r2SCAN gives Gd$_{2}$TeO$_{6}$ (P2$_{1}$2$_{1}$2$_{1}$) a net magnetic moment of 0.00 μB/atom. r2SCAN predicts that Fe3Pt (Cmcm) has an electrons per atom (filled shells, Fe 3d) of 6.7, a band centre from the Fermi level (filled shells, Fe 3d) of -2.92 eV, an electrons per atom (filled shells, Pt 5d) of 9.0 and a band centre from the Fermi level (filled shells, Pt 5d) of -4.23 eV. r2SCAN gives TbCoC (P4$_{2}$/mmc) (remark: metallic, and in good metals electrons carry most of the heat) a bulk over shear modulus of 2.06, a longitudinal sound speed of 5.22 km/s, a transverse sound speed of 2.83 km/s, a mean sound speed of 3.16 km/s, a Debye temperature of 378 K and a minimum lattice thermal conductivity of 0.98 W/(m K). r2SCAN+U+rVV10 gives Ti$_{3}$SeBr$_{4}$Cl$_{3}$ (P3) an electron density of states mass of 7.4 m_e, an effective density of conduction states at 300 K of 5e+20 per cm³, a distance to the next conduction band of its spin of 0.00 eV, a distance to the conduction bottom of the other spin of 0.46 eV, a hole mass of 7.1 m_e and a hole density of states mass of 6.4 m_e. r2SCAN+rVV10 predicts that C$_{11}$H$_{15}$NO$_{2}$ (P2$_{1}$) has a shear modulus of 5.8 GPa, a Young's modulus of 15.3 GPa, a Poisson ratio of 0.32, a density of 1.35 g/cm³, a hydrostatic bulk modulus of 13.7 GPa and a universal anisotropy index of 3.5. r2SCAN gives Y$_{3}$PtZn$_{3}$Si$_{2}$ (P-62m) a resistivity times mean free path along worst axis of 26.2 ×10⁻¹⁶ Ω m². r2SCAN predicts that Pu$_{3}$SnC (Pm-3m) has an interband ε2 (0.5 eV) of 10, an interband ε2 (0.75 eV) of 18, an interband ε2 (1 eV) of 24, an interband ε2 (1.25 eV) of 21, an interband ε2 (1.5 eV) of 16 and an interband ε2 (2 eV) of 19. r2SCAN predicts that Ba$_{2}$RuOsO$_{6}$ (R-3m) has an electrons per atom (filled shells, O 2p) of 5.0 and a band centre from the Fermi level (filled shells, O 2p) of -4.62 eV. r2SCAN gives Mg2TiRh4Ga (P4/mmm) a formation energy of -0.80 eV/atom. r2SCAN predicts that Ca$_{2}$Au$_{6}$Al$_{3}$ (R-3c) has a permittivity at 633 nm (ε1) of -9.0 and a permittivity at 633 nm (ε2) of 16. r2SCAN predicts that Ni$_{9}$Si$_{4}$B$_{2}$ (I-42m) has a nearest neighbours (B–B) of 2.06 Å, a nearest neighbours (Ni–B) of 2.15 Å and a nearest neighbours (Ni–Si) of 2.23 Å. r2SCAN+U predicts that SrCdMnF$_{6}$ (P4$_{2}$nm) has a volume of 15.8 Å³/atom. r2SCAN gives Ca$_{3}$NiIn$_{3}$Sn$_{2}$ (P-62m) an electrons per atom (filled shells, Ni 3d) of 9.0, a band centre from the Fermi level (filled shells, Ni 3d) of -1.32 eV, an electrons per atom (filled shells, In 5s) of 1.2, a band centre from the Fermi level (filled shells, In 5s) of -5.55 eV, an electrons per atom (filled shells, In 5p) of 2.5 and a band centre from the Fermi level (filled shells, In 5p) of -2.69 eV. r2SCAN gives Cu$_{7}$O$_{4}$(TeO$_{4}$)$_{2}$(SO$_{4}$)$_{2}$ (P-1) a states at Fermi level with spin-orbit coupling of 0.19 per eV per atom. r2SCAN predicts that Nb3AlB8 (P6/mmm) has a unscreened plasma energy of free electrons of 5.75 eV, a least unscreened plasma energy over polarisations of 4.71 eV, a lowest plasmon of 23.39 eV, a plasmonic quality −ε1/ε2 at 633 nm of 0.20, a sunlight absorbed by an opaque piece of 36 % and a daylight through a 10 nm film of 23 %. r2SCAN predicts that Zn$_{3}$Ga$_{4}$Al (R-3m) has a field gradient Vzz (Al) of 1.68 ×10²¹ V/m², a field gradient's asymmetry (Al) of 0.00, a quadrupole coupling size (Al) of 5.96 MHz and a highest NQR line (Al) of 1.79 MHz. r2SCAN predicts that La$_{2}$Mg$_{16}$Ga (R3m) has an elastic constant (C11) of 85.4 GPa, an elastic constant (C12) of 22.1 GPa, an elastic constant (C13) of 13.9 GPa, an elastic constant (C33) of 95.9 GPa, an elastic constant (C44) of 32.6 GPa and an elastic constant (C14) of -1.6 GPa. r2SCAN predicts that Sr$_{3}$Ni$_{2}$As$_{3}$ (Cmcm) has a colour CIELAB (L*) of 71, a colour CIELAB (a*) of -2, a colour CIELAB (b*) of 16 and a colour CIELAB (C*) of 16. r2SCAN predicts that Rb3Ga2F9 (P63/mmc) has a field gradient Vzz (Ga) of 2.43 ×10²¹ V/m², a field gradient's asymmetry (Ga) of 0.00, a quadrupole coupling size (Ga) of 10.1 MHz and a highest NQR line (Ga) of 5.03 MHz. r2SCAN+rVV10 predicts that Bi$_{3}$Se$_{2}$S$_{2}$Cl (C2/m) has an electron density of states mass of 0.19 m_e, an effective density of conduction states at 300 K of 2.1e+18 per cm³, a distance to the next conduction band of 0.81 eV, a hole mass of 0.33 m_e, a hole density of states mass of 0.91 m_e and an effective density of valence states at 300 K of 2.2e+19 per cm³. r2SCAN+U+rVV10 shifted to the HSE06 gap gives KCdMnCl5 (C2/c) a refractive index at long wavelengths of 1.71, an electronic permittivity of 2.94, a refractive index at 589 nm of 1.74, a birefringence at long wavelengths of 0.028, a birefringence at 589 nm of 0.031 and a Abbe number of 36. r2SCAN shifted to the HSE06 gap gives CaZnAsF (P4/nmm) a refractive index at 589 nm (across c) of 3.11 and a refractive index at 589 nm (along c) of 2.78. r2SCAN predicts that B1 Ru2 Zn1 (Cmcm) has a bulk modulus of 241 GPa. r2SCAN shifted to the HSE06 gap + SOC gives MgI2 (R-3m) a refractive index at 589 nm (across c) of 2.12 and a refractive index at 589 nm (along c) of 2.08. r2SCAN predicts that Pt$_{6}$AlGe (P4/mmm) has a resistivity times mean free path along worst axis of 19.4 ×10⁻¹⁶ Ω m². r2SCAN gives Ba$_{2}$SrGe$_{6}$ (Immm) a colour CIELAB (L*) of 66, a colour CIELAB (a*) of 3, a colour CIELAB (b*) of -5 and a colour CIELAB (C*) of 5. r2SCAN gives Sc$_{3}$ZrRu$_{2}$ (P4/mmm) a mean Bader charge (Sc) of 1.39 e, a mean Bader charge (Zr) of -0.51 e and a mean Bader charge (Ru) of -1.84 e. r2SCAN predicts that AuSn$_{3}$ (I4/mmm) has a theoretical band gap of 0.00 eV. r2SCAN+U gives SrYCoO$_{4}$ (I4mm) a field gradient Vzz (Co) of 1.34 ×10²¹ V/m², a field gradient's asymmetry (Co) of 0.00, a quadrupole coupling size (Co) of 13.6 MHz and a highest NQR line (Co) of 2.91 MHz. r2SCAN+U gives parabrandtite (Ca$_{2}$Mn(AsO$_{4}$)$_{2}$·2H$_{2}$O) an electron mass (at 20° from [1−11]) of 0.45 m_e, an electron mass (at 17° from [110]) of 0.47 m_e and an electron mass (at 16° from [1−1−1]) of 0.51 m_e. r2SCAN predicts that RhPtSn2 (P-3m1) has a reflectance (450 nm) of 50 %, a reflectance (550 nm) of 55 %, a reflectance (633 nm) of 62 % and a reflectance (650 nm) of 62 %. r2SCAN predicts that SrRh$_{4}$Sb$_{12}$ (Im-3) has a plasma frequency of 1.86 eV, a rms Fermi velocity of 2.49 ×10⁵ m/s and a resistivity times mean free path of 39.4 ×10⁻¹⁶ Ω m².